Computed values

According to r²SCAN, Sr2Ca2InBi (Pmm2) has a D(E) averaged from about 0.4 eV below to about 0.4 eV above EF of 0.609 states/eV per atom and a mixing enthalpy with respect to P4mm Ca4InBi and P4mm Sr4InBi of 0.136 meV atom⁻¹. At the PET-OMat-S (machine-learned potential) level, a Ga dopant on a Si site (Ga_Si) in LaMn2Si2 (I4/mmm) (1 in 10) shows an energy of substitution of 0.9 eV.